- Sc5SbSe5 in C2/m, no. 12: PBEsol energy of formation -1.59 eV per atom
- Rh2BiPS2 in P21: MACE-MPA-0+D3(BJ) (machine-learned potential) energy of formation -0.60 eV per atom
- WZrN2 in P-6, no. 174: LAK (remark: doubtful: it includes the strain energy of another functional's geometry) energy of formation -1.04 eV per atom
- PdPt4Zr in Cmcm, no. 63: HSE06 (remark: doubtful: it includes the strain energy of another functional's geometry) energy of formation -0.85 eV per atom
- Sr2GeO4 in P21/c, no. 14: AM05 (remark: doubtful: it includes the strain energy of another functional's geometry) energy of formation -2.50 eV per atom
- Rh3ZrGe2 in P63/mmc, no. 194: MACE-MPA-0 (machine-learned potential) energy of formation -0.78 eV per atom
- ordered Hf1.5Ti1.5Al0.25In0.75 in Fmm2, no. 42: PET-OMAD-S (machine-learned potential) energy of formation -0.15 eV per atom
- NbCa2N3 in Cmc21, no. 36: HSE06 energy of formation -1.25 eV per atom
- AgSbS2 in Pnma, no. 62: optPBE-vdW (remark: doubtful: it includes the strain energy of another functional's geometry) energy of formation -0.28 eV per atom [observed: AgSbS2 (phase not stated): formation enthalpy -103 kJ/mol (298 K, EMF)]
- NiCu3PdSc in R3m, no. 160: PET-OMat-S (machine-learned potential) energy of formation -0.37 eV per atom
- Ti3Ru2Pt in P4/mmm: r2SCAN+SOC (remark: doubtful: it includes the strain energy of another functional's geometry) energy of formation -0.83 eV per atom
- ordered PbSe0.375S0.625 in P2/m, no. 10: LAK energy of formation -0.75 eV per atom
- Cu10NiCo3 in C2, no. 5: MACE-MPA-0 (machine-learned potential) energy of formation 0.12 eV per atom
- MgBeSnPbP4 in I-4: mBEEF energy of formation -0.21 eV per atom
- ordered Sr2Ta0.5Nb1.5O7 in Amm2, no. 38: SevenNet-l3i5 (machine-learned potential) energy of formation -2.90 eV per atom
- Ni4PtFe4Mn in P4mm, no. 99: r2SCAN (remark: doubtful) energy of formation -0.15 eV per atom